We ran r²SCAN on monoclinic Cu2 Ga1 Sr2 (No. 15) and found that its real part of the relative permittivity at 633 nm is -7.3 and its absorptive part ε2 of the complex permittivity for 633 nm light is 14.

We ran r²SCAN on cubic Ag3 Bi1 O4 (No. 218) and found that its real part of the relative permittivity at 633 nm is 7.0 and its absorptive part ε2 of the complex permittivity for 633 nm light is 2.0.

We ran r²SCAN on monoclinic As1 Ni1 Ti2 (No. 11) and found that its real part of the relative permittivity at 633 nm is 6.5 and its absorptive part ε2 of the complex permittivity for 633 nm light is 20.

When cubic Ga1 In1 Zn4 (No. 216) is calculated with r²SCAN, the real part of the relative permittivity at 633 nm is -49 and the absorptive part ε2 of the complex permittivity for 633 nm light is 15.

When tetragonal Ni1 Pd1 Sb1 (No. 129) is calculated with r²SCAN, the real part of the relative permittivity at 633 nm is -5.8 and the absorptive part ε2 of the complex permittivity for 633 nm light is 11.

When hexagonal Cu6 Ga4 Sc1 (No. 187) is calculated with r²SCAN, the real part of the relative permittivity at 633 nm is -6.6 and the absorptive part ε2 of the complex permittivity for 633 nm light is 21.

We ran r2SCAN+rVV10 on hexagonal Hf3 Te4 (No. 176) and found that its real part of the relative permittivity at 633 nm is 5.1 and its absorptive part ε2 of the complex permittivity for 633 nm light is 6.6.

We ran r²SCAN on orthorhombic Cu3 Ge1 S2 Se2 (No. 42) and found that its real part of the relative permittivity at 633 nm is 6.1 and its absorptive part ε2 of the complex permittivity for 633 nm light is 4.7.

When hexagonal Ge3 Sc10 Si3 (No. 189) is calculated with r²SCAN, the real part of the relative permittivity at 633 nm is 4.7 and the absorptive part ε2 of the complex permittivity for 633 nm light is 21.

When tetragonal Bi1 Hf1 Pd2 (No. 123) is calculated with r²SCAN, the real part of the relative permittivity at 633 nm is 1.2 and the absorptive part ε2 of the complex permittivity for 633 nm light is 23.

When trigonal Co1 P1 Pa1 (No. 164) is calculated with r²SCAN, the real part of the relative permittivity at 633 nm is 4.4 and the absorptive part ε2 of the complex permittivity for 633 nm light is 25.

We ran r²SCAN on cubic Bi1 In7 (No. 225) and found that its real part of the relative permittivity at 633 nm is -40 and its absorptive part ε2 of the complex permittivity for 633 nm light is 25.

We ran r²SCAN on orthorhombic BaBiO3 (barium bismuth oxide) (No. 74) and found that its real part of the relative permittivity at 633 nm is 2.1 and its absorptive part ε2 of the complex permittivity for 633 nm light is 0.24.

We ran r²SCAN on orthorhombic Au3 Pd1 Zn4 (No. 51) and found that its real part of the relative permittivity at 633 nm is -15 and its absorptive part ε2 of the complex permittivity for 633 nm light is 3.5.

When tetragonal Au1 Ni2 Ta1 (No. 119) is calculated with r²SCAN, the real part of the relative permittivity at 633 nm is 17 and the absorptive part ε2 of the complex permittivity for 633 nm light is 26.

When monoclinic Au1 Sr2 Zn2 (No. 12) is calculated with r²SCAN, the real part of the relative permittivity at 633 nm is -10 and the absorptive part ε2 of the complex permittivity for 633 nm light is 8.2.

When Ba2B12H12 (Fm-3) is calculated with r²SCAN, the real part of the relative permittivity at 633 nm is 1.5 and the absorptive part ε2 of the complex permittivity for 633 nm light is 1.2.

We ran r²SCAN on orthorhombic Ga9 Sr3 Zn2 (No. 71) and found that its real part of the relative permittivity at 633 nm is -2.5 and its absorptive part ε2 of the complex permittivity for 633 nm light is 29.

We ran r²SCAN on SrAu2Al5 (Immm) and found that its real part of the relative permittivity at 633 nm is 5.9 and its absorptive part ε2 of the complex permittivity for 633 nm light is 26.

When tetragonal Al5 Cu1 Sc1 (No. 123) is calculated with r²SCAN, the real part of the relative permittivity at 633 nm is 7.4 and the absorptive part ε2 of the complex permittivity for 633 nm light is 29.

When monoclinic Au6 Cu1 Zn2 (No. 12) is calculated with r²SCAN, the real part of the relative permittivity at 633 nm is -15 and the absorptive part ε2 of the complex permittivity for 633 nm light is 5.0.

We ran r²SCAN on orthorhombic Co1 Pd2 (No. 71) and found that its real part of the relative permittivity at 633 nm is -12 and its absorptive part ε2 of the complex permittivity for 633 nm light is 26.

When cubic C1 Mn3 Zn1 (No. 221) is calculated with r²SCAN, the real part of the relative permittivity at 633 nm is 5.2 and the absorptive part ε2 of the complex permittivity for 633 nm light is 16.

When LaNi2SnN (Cmcm) is calculated with r²SCAN, the real part of the relative permittivity at 633 nm is -0.90 and the absorptive part ε2 of the complex permittivity for 633 nm light is 13.

We ran r²SCAN on tetragonal Ho1 Sn2 Zn1 (No. 129) and found that its real part of the relative permittivity at 633 nm is 5.1 and its absorptive part ε2 of the complex permittivity for 633 nm light is 25.

We ran r2SCAN+rVV10 on hexagonal Te3 Y5 (No. 193) and found that its real part of the relative permittivity at 633 nm is -3.9 and its absorptive part ε2 of the complex permittivity for 633 nm light is 12.

We ran r²SCAN on orthorhombic Al1 Au3 Y4 (No. 25) and found that its real part of the relative permittivity at 633 nm is -7.6 and its absorptive part ε2 of the complex permittivity for 633 nm light is 14.

When antiperovskite tetramanganese nitride is calculated with r²SCAN, the real part of the relative permittivity at 633 nm is 7.8 and the absorptive part ε2 of the complex permittivity for 633 nm light is 17.

When monoclinic Pd2 Sr2 Zn3 (No. 12) is calculated with r²SCAN, the real part of the relative permittivity at 633 nm is -10 and the absorptive part ε2 of the complex permittivity for 633 nm light is 8.9.

When cubic C1 Rh3 Y1 (No. 221) is calculated with r²SCAN, the real part of the relative permittivity at 633 nm is 16 and the absorptive part ε2 of the complex permittivity for 633 nm light is 23.

We ran r²SCAN on orthorhombic N1 Ru1 Zr3 (No. 63) and found that its real part of the relative permittivity at 633 nm is 0.40 and its absorptive part ε2 of the complex permittivity for 633 nm light is 21.

When Ca4Sb2N (I4/mmm) is calculated with r2SCAN+rVV10, the real part of the relative permittivity at 633 nm is 3.8 and the absorptive part ε2 of the complex permittivity for 633 nm light is 0.23.